DFT results

Nb3Ni3C (Fd-3m), temperature: 300 by Boltzmann equation in PBEsol (remark: without scattering by electrons; metallic, and in good metals electrons carry most of the heat; the lattice part leaves out scattering by electrons, so may be too high) => directionally averaged lattice thermal conductivity κ<sub>l</sub> at 300 K from the phonon BTE with PBEsol force constants 3.63 W/(m K), phonon thermal conductivity κ<sub>ph</sub> in the direction where it is lowest, from the Boltzmann equation with the PBEsol functional at 300 K 3.63 W/(m K), max/min anisotropy ratio of κ<sub>lat</sub> at 300 K from Boltzmann transport calculations using the PBEsol functional 1.00